Computed values

Ga3Al2BAs6 [C2] was studied in BEEF-vdW (remark: doubtful: it includes the strain energy of another functional's geometry), where its formation energy from the elements equals -0.3 eV atom⁻¹. Within SevenNet-l3i5 (machine-learned potential), B-type Y2O3 is found to have a formation energy from the elements of -3.5 eV atom⁻¹. In experiments on Y2O3 (cubic, Ia-3), the formation enthalpy is -455.4 kcal/mol (298 K). CaCu4SbAs [#65] was studied in MS0 (remark: doubtful: it includes the strain energy of another functional's geometry), where its formation energy from the elements equals -0.3 eV atom⁻¹. In7N3P3As [#8] was studied in OFR2 (remark: doubtful: it includes the strain energy of another functional's geometry), where its formation energy from the elements equals -0.1 eV atom⁻¹. wolframite-type MgMoO4 [P2/c] was studied in r2SCAN+D3(BJ)-ATM, where its formation energy from the elements equals -2.5 eV atom⁻¹. Measurements on MgMoO4 (C2/m) find a formation enthalpy of -341.2 kcal/mol (298 K, EMF). NaAg2AsO4 [I-42m] was studied in LDA (remark: doubtful: it includes the strain energy of another functional's geometry), where its formation energy from the elements equals -1.0 eV atom⁻¹. Within HSE06+D3(BJ), HfVSe3Te [Cm] (remark: doubtful: it includes the strain energy of another functional's geometry) is found to have a formation energy from the elements of -1.0 eV atom⁻¹. ordered ZnSiP0.5Sb0.5As [#5] was studied in GGA-PBEsol, where its formation energy from the elements equals -0.1 eV atom⁻¹. Within r²SCAN, ordered In0.6Ga0.4As0.4Sb0.6 [#5] is found to have a formation energy from the elements of -0.3 eV atom⁻¹. Sc3Ir2NiSn3 [P-62m] was studied in r2SCAN+rVV10, where its formation energy from the elements equals -0.9 eV atom⁻¹. ordered Hf0.5Ti1.5Al [#164] was studied in PET-MAD-S 1.6 (machine-learned potential), where its formation energy from the elements equals -0.4 eV atom⁻¹. Pd4Ge [#65] was studied in HSE (remark: doubtful: it includes the strain energy of another functional's geometry), where its formation energy from the elements equals -0.5 eV atom⁻¹.